orthorhombic Rb2BiWO8P (space group #73) was studied in r²SCAN, where its ε(0) equals 12.7.
triclinic tristrontium tetraphosphate (space group #2) was studied in r²SCAN, where its ε(0) equals 9.5.
Experimentally, Y2O3 (cubic, Ia-3) has a static permittivity of 15. Within r²SCAN, Gd2S3-type yttrium sesquioxide is found to have an ε(0) of 24.6.
Within r²SCAN and r²SCAN+rVV10, monoclinic dilithium naphthalenedicarboxylate (space group #14) is found to have an ε(0) of 4.4.
Within r²SCAN and r²SCAN+rVV10, Te2Se (space group R3m) is found to have an ε(0) of 89.3.
tetragonal VTaO4 (space group #109) was studied in PBEsol+U, where its ε(0) equals 41.8.
Within r²SCAN, CaYON (space group P4/mmm) is found to have an ε(0) of 42.1.
leonardsenite (MgAlF5·2H2O) was studied in r²SCAN, where its ε(0) equals 5.1.
Sn2S3 (space group P21/m) was studied in r²SCAN and r²SCAN+rVV10, where its ε(0) equals 29.0.
tetragonal zinc aluminum sulfide (space group #121) was studied in r²SCAN, where its ε(0) equals 7.5.
tetragonal Zr3PbO8 (space group #121) was studied in r²SCAN, where its ε(0) equals 74.4.
Sr3BCNCl2 (space group Pnma) was studied in r²SCAN, where its ε(0) equals 9.7.
Within r²SCAN, LaTiNbO6 (space group C2) is found to have an ε(0) of 27.9.
Within r²SCAN, Nb3O7F (space group Cm) is found to have an ε(0) of 23.8.
filled skutterudite Fe4UP12 was studied in r²SCAN and PBEsol+U, where its ε(0) equals 34.3.
orthorhombic CrFeMgO4 (space group #74) was studied in r²SCAN+U and HSE06, where its ε(0) equals 11.3.
orthorhombic ThSrBr6 (space group #51) was studied in r²SCAN and r²SCAN+rVV10, where its ε(0) equals 9.9.
Within r²SCAN, monoclinic disodium tin trioxide (space group #15) is found to have an ε(0) of 8.8.
tetragonal CdMgSi2P4 (space group #82) was studied in r²SCAN, where its ε(0) equals 11.0.
Within r²SCAN and r²SCAN+rVV10, hexagonal ordered MoSe0.5S1.5 (space group #187) is found to have an ε(0) of 12.3.
Within r²SCAN+U and HSE06, rhombohedral Sr6YFeB6O18 (space group #148) is found to have an ε(0) of 10.9.
BaMoSbO6 (space group P312) was studied in r²SCAN+U and HSE06, where its ε(0) equals 12.4.
Within r²SCAN, monoclinic Al2MgTeO6 (space group #15) is found to have an ε(0) of 11.8.
tetragonal WOI3 (space group #136) was studied in r²SCAN+U+rVV10 and HSE06, where its ε(0) equals 20.9.